[transition-state theory on HSE06-D3(BJ)//r2SCAN+rVV10] amorphous SiO2 with 4.1 OH/nm², bis(ethylcyclopentadienyl)ruthenium adsorbed on a full inhibitor layer of benzotriazole (bound by benzotriazole + OH* → C6H4N3* + H2O; 2.1 per nm²), less one molecule per cell,, cell footprint 1.45 nm², gas pressure set to 10 Pa (remark: not checked against measurements; a better pose may have been missed; one patch of a glass that a learned potential made; the reference layer relaxed to a lower form; the slab has a lower form; with estimated vibrations): log10 θ_mol,eq (fractional, non-reactive) at 250 °C = -6.2